We ran r2SCAN+rVV10 on NbWS4 (niobium tungsten sulfide) [P-6m2, #187] and found that its minimum optical phonon frequency ω_min at the Γ point (imaginary modes negative) is 25.28 1/cm.
We ran GFN1-xTB (tight binding) on 4H-Ge [P63/mmc] and found that its minimum optical phonon frequency ω_min at the Γ point (imaginary modes negative) is 41.93 1/cm.
When intermetallic IrRh [P4/mmm, #123] ((001) in-plane biaxial strain of -2.25%) is calculated with PET-OMAD-S (machine-learned potential), the minimum optical phonon frequency ω_min at the Γ point (imaginary modes negative) is 181.2 1/cm.
When CsN2 (cesium nitride) [I4/mmm, #139] (cell parameters taken from CsO2) is calculated with DFT-r2SCAN, the minimum optical phonon frequency ω_min at the Γ point (imaginary modes negative) is 205.4 1/cm.
We ran DFT-r2SCAN on a 2D sheet of In2SeS and found that its minimum optical phonon frequency ω_min at the Γ point (imaginary modes negative) is 41.71 1/cm.
We ran PET-OMAD-S (machine-learned potential) on Al4PAs2Sb [Cm, #8] and found that its minimum optical phonon frequency ω_min at the Γ point (imaginary modes negative) is 60.02 1/cm.
When B1 SrTe (under uniaxial strain of +1.2% in the [001] direction) is calculated with DFT-PBE, the minimum optical phonon frequency ω_min at the Γ point (imaginary modes negative) is 100.4 1/cm, the direction-averaged optical dielectric constant is 5.915, the directionally averaged long-wavelength refractive index is 2.432 and the birefringence (ne − no) is -0.008. In experiments on unstrained SrTe (Fm-3m), the refractive index is 2.41 (at 589 nm).
We ran DFT-r2SCAN on a 2D sheet of ZrCl (zirconium chloride) (biaxially strained in plane by +1.6%) and found that its minimum optical phonon frequency ω_min at the Γ point (imaginary modes negative) is 97.32 1/cm.
We ran PET-MAD-S 1.6 (machine-learned potential) on Na4LiBr5 (sodium lithium bromide) [I4/mmm, #139] and found that its minimum optical phonon frequency ω_min at the Γ point (imaginary modes negative) is -85.02 1/cm.
When TaSiC2 [P3m1] is calculated with PET-OMat-S (machine-learned potential), the minimum optical phonon frequency ω_min at the Γ point (imaginary modes negative) is 44.95 1/cm.
We ran PET-OMat-S (machine-learned potential) on WVCN [I-4m2, #119] and found that its minimum optical phonon frequency ω_min at the Γ point (imaginary modes negative) is -235.0 1/cm.
We ran r2SCAN+D3(BJ) on AsI3 [R-3, #148] (pressure: 2 GPa) and found that its minimum optical phonon frequency ω_min at the Γ point (imaginary modes negative) is 49.63 1/cm.
We ran DFT (LDA) on BN [Fmm2] (+1.5% biaxial strain in the (010) plane, other dimensions held) and found that its minimum optical phonon frequency ω_min at the Γ point (imaginary modes negative) is 761.3 1/cm.
We ran DFT (LDA) on Sb2Se2Te [R-3m, #166] (+2% biaxial strain in (0001), no Poisson relaxation) and found that its minimum optical phonon frequency ω_min at the Γ point (imaginary modes negative) is 56.09 1/cm.
When PbSnO2 [P4mm] is calculated with rev-vdW-DF2, the minimum optical phonon frequency ω_min at the Γ point (imaginary modes negative) is 97.70 1/cm.
When L10 NiFe [P4/mmm, #123] is calculated with MACE-MPA-0 (machine-learned potential), the minimum optical phonon frequency ω_min at the Γ point (imaginary modes negative) is 167.7 1/cm.
We ran DFT-PBEsol on Zn4S2SeTe [Pmm2, #25] ((010) in-plane biaxial strain of -3%) and found that its minimum optical phonon frequency ω_min at the Γ point (imaginary modes negative) is 38.79 1/cm.
We ran PET-OMAD-S (machine-learned potential) on rhombohedral LaGaO3 [R-3c, #167] and found that its minimum optical phonon frequency ω_min at the Γ point (imaginary modes negative) is 92.82 1/cm.
We ran DFT (LDA) on GaAlBAs3 [P3m1, #156] and found that its minimum optical phonon frequency ω_min at the Γ point (imaginary modes negative) is 58.51 1/cm.
We ran DFT-PBEsol on L10 PdZn (under uniaxial strain of -1% in the [100] direction) and found that its minimum optical phonon frequency ω_min at the Γ point (imaginary modes negative) is 178.5 1/cm.
When a sheet of MoS2 is calculated with PET-OMAD-S (machine-learned potential), the minimum optical phonon frequency ω_min at the Γ point (imaginary modes negative) is 266.0 1/cm.
We ran SevenNet-0 (machine-learned potential) on SiCO4 [P2] (+4.5% biaxial strain in the (001) plane, other dimensions held) and found that its minimum optical phonon frequency ω_min at the Γ point (imaginary modes negative) is 77.92 1/cm.
We ran DFT-PBE on GeSiO4 [Cmmm] (-1% uniaxial strain along [100]) and found that its minimum optical phonon frequency ω_min at the Γ point (imaginary modes negative) is 182.0 1/cm and its direction-averaged optical dielectric constant is 3.932.
We ran PET-OMat-S (machine-learned potential) on HfZrSi2O8 [Pmmm, #47] and found that its minimum optical phonon frequency ω_min at the Γ point (imaginary modes negative) is -281.6 1/cm.
When Sn3Ge3Si2 [P3m1, #156] is calculated with DFT (LDA), the minimum optical phonon frequency ω_min at the Γ point (imaginary modes negative) is 34.02 1/cm.
We ran PET-MAD-S 1.6+D3(BJ) (machine-learned potential) on InAlSb2 (indium aluminum antimonide) [P-4m2, #115] (+2.4% strain along [001], no Poisson relaxation) and found that its minimum optical phonon frequency ω_min at the Γ point (imaginary modes negative) is 49.71 1/cm.
We ran DFT-r2SCAN on a 2D sheet of WMoS4 (tungsten molybdenum sulfide) (cell parameters taken from WMoSe4) and found that its minimum optical phonon frequency ω_min at the Γ point (imaginary modes negative) is 135.2 1/cm.
When a sheet of WS2 (-0.75% biaxial strain in its plane) is calculated with Stillinger-Weber (force field), the minimum optical phonon frequency ω_min at the Γ point (imaginary modes negative) is 277.3 1/cm.
When rock-salt LiCl [Fm-3m, #225] ((001) in-plane biaxial strain of -1%) is calculated with PET-MAD-S 1.6 (machine-learned potential), the minimum optical phonon frequency ω_min at the Γ point (imaginary modes negative) is 168.8 1/cm.
When cubic PbTiO3 [Pm-3m, #221] (pressure: 12 GPa) is calculated with DFT-PBEsol, the minimum optical phonon frequency ω_min at the Γ point (imaginary modes negative) is -103.4 1/cm.
When Sr2HfTiO6 (strontium hafnium titanium oxide) [P4mm, #99] is calculated with SevenNet-l3i5 (machine-learned potential), the minimum optical phonon frequency ω_min at the Γ point (imaginary modes negative) is -192.1 1/cm.
We ran DFT-PBE on Cu2H2OS [Pm] (+1.6% biaxial strain in the (001) plane, other dimensions held) and found that its minimum optical phonon frequency ω_min at the Γ point (imaginary modes negative) is -68.05 1/cm.